Compound  Theory  Remark  Reaction energy at infinite separation of the adsorbed species [eV]
the reaction PF2* → PF* + F* on Si-terminated MnP-type RhSi(011) (axes b < a < c)  r²SCAN+rVV10//rev-vdW-DF2  not checked against measurements  -1.06